## HfZrO₄ [Pc], Cu at the Hf position, polar orthorhombic phase, Hf and Zr in alternate (001) planes, charge -1, spin 1, about C1 symmetry, nucleus: Zr with 7 O at 2.04 to 2.28 Å, 3.5 Å from the atom with the most spin
r²SCAN on HSE06 geometries results
remark: not checked against measurements
quadrupole interaction constant eQV_zz/h for zirconium-91: -20.7 MHz

## monoclinic ZrO2 [P21/c], Fe on Zr's site, charge 0, spin 2, about C1 symmetry, nucleus: Zr with 7 O at 2.04 to 2.27 Å, 3.15 Å from the atom with the most spin
HSE06 results
remark: not checked against measurements; the ground state is unsure
quadrupole interaction constant eQV_zz/h for zirconium-91: -21.9 MHz
EFG asymmetry parameter η: 0.18